Simulation summary

Compound	Case	Method	Remark	C_Q(⁶⁷Zn) [MHz]	Quadrupolar asymmetry parameter ηQ
amorphous InGaZnO4 quenched at 270 K/ps	Zn atom (bonded to 4 O; 3.66 Å from the defect) at interstitial H (charge -1; as H on metal; nearest metals Ga at 1.8 Å, Zn at 1.8 Å, Zn at 2.0 Å, Ga at 2.7 Å and In at 3.5 Å)	DFT (r2SCAN)	such values missed their lab check; a learned potential made the glass; usually not the lowest form at this charge	18.6	0.84